Computed values

Q: What does HSE06 hybrid DFT give for TaAu [P4/nmm] (+1.2% uniaxial strain along [100])?
A: The lowest Γ-point phonon frequency excluding acoustic modes (imaginary reported as negative) is 46.44 1/cm.

Task: estimate the vdW-DF-C09 result for Ag₄In₃GaO₈ [P3̄m1] (remark: doubtful: it includes the strain energy of another functional's geometry).
Answer: ΔEf -1.2 eV atom⁻¹